crystal	space group	system	method	remark	result
Zr4Ta3Nb4VN4	I4mm	-	SevenNet-l3i5 (machine-learned potential)	-	arithmetic mean of the Voigt and Reuss shear moduli 50.04 GPa; VRH Young's modulus 138.6 GPa; maximum zone-centre vibrational frequency of the computational cell 578.0 1/cm; E_mix (ref. ZrTaNbN and ZrNbVN, both P4mm) 0.544 meV atom⁻¹; Poisson's ratio (Hill) 0.385; isotropic aggregate VP 5.359 km/s
MgSc2Pt2 intermetallic	No. 127	-	r2SCAN	-	atomic volume 19.1 Å³ per atom
Zr4RuRh3 intermetallic	No. 38	-	r2SCAN+rVV10	-	N(E) within ~0.4 eV of EF 0.440 states/eV per atom
Mg8Ag2In intermetallic	No. 44	gallium-for-indium substitution, 1 in 4	LDA	doubtful: it includes the strain energy of another functional's geometry	substitution energy E_sub -0.16 eV
Hf4NbN5 (hafnium niobium nitride)	No. 87	-	r2SCAN	-	atomic volume 11.4 Å³ per atom
MoIr2Co intermetallic	No. 38	-	r2SCAN	-	N(E) within ~0.4 eV of EF 0.587 states/eV per atom; electron spin polarization in an energy window around EF 11.85 %; largest local magnetic moment (spin contribution) 1.571 μB
Pd2Si	P31m	Ni substituting for Pd (4-fold site), 1 in 18	r2SCAN	-	substitution energy E_sub 0.31 eV
Sr4Mg3Al intermetallic	No. 123	(110) surface, 11.4 Å film	HSE06	-	work function 2.69 eV
ordered ScVGe0.5Si0.5	No. 99	neutral scandium on the vanadium site, 24-atom cell, from the pure elements	PET-OMat-S (machine-learned potential)	-	E_form 0.47 eV
CuCo3Ni2S8 (copper cobalt nickel sulfide)	No. 160	neutral vacant nickel site (6-fold site), 28-atom cell, from the pure elements	PET-OMat-S (machine-learned potential)	-	E_form 2.66 eV
K2CuVS4 (potassium copper vanadium sulfide)	No. 70	(100) surface, 4.0 Å film	r2SCAN	-	E_vac − E_CBM 3.88 eV
HfTlS2F(010) slab	No. 11	3.6 Å film	HSE06	-	calculated band gap Eg 2.99 eV